MACE-MPA-0 (machine-learned potential) gives Li2TlAsTe4 [I-42m, #121] a ΔEf of -0.4 eV per atom.

TM gives ordered TiTa0.5Nb1.5 [Cmmm, #65] a ΔEf of 0.1 eV per atom.

LDA gives CaTiIr2 [P4/mmm, #123] a ΔEf of -0.7 eV per atom.

mBEEF gives Ca2MgY [P4mm, #99] a ΔEf of 0.0 eV per atom.

MACE-MPA-0 (machine-learned potential) gives Zn2Ga [P-3m1] a ΔEf of 0.0 eV per atom.

HSE06 gives Ti4NO [P2/m, #10] a ΔEf of -1.7 eV per atom.

r2SCAN gives Mg2ZnO3 [P4_2/mmc, #131] a ΔEf of -2.4 eV per atom.

HSE06 gives Sc3Au2Sn3 [P-62m, #189] (remark: doubtful: it includes the strain energy of another functional's geometry) a ΔEf of -0.7 eV per atom.